Calculated properties

| compound | space group | theory | E − E(P3̄m1 ordering) [meV atom⁻¹] |
|---|---|---|---|
| SnPt₃Te₈ | C2/m, #12 | MACE-MPA-0 (machine-learned potential) | 11.82 |